DFT results

Crystal; Space group; System; Method; Remark; Net spin moment of the cell [μB]; Largest spin moment on one atom [μB]
Al3PAs2; P3m1, trigonal; Te_P, +1.2% equibiaxial strain in (0001) ∥ cubic {111}, replacing 1 in every 4; PBE0; doubtful; 0.500; 0.004
MoSeTe; P-6m2, hexagonal; neutral Mo_Te, 24-atom host supercell; DFT-LDA; doubtful; 0.186; 0.078
Mg3S2Se; P-3m1, trigonal; As_Se, 1 out of 4; r2SCAN meta-GGA; doubtful: the moment doesn't fit the electron count, so bands are partly filled on this k-mesh; 0.778; 0.247
W2MoS6; -; Bi substituting for W (site 1 of 2) in a sheet, 16.7% Bi; DFT-LDA; doubtful: the moment doesn't fit the electron count, so bands are partly filled on this k-mesh; 0.746; 0.129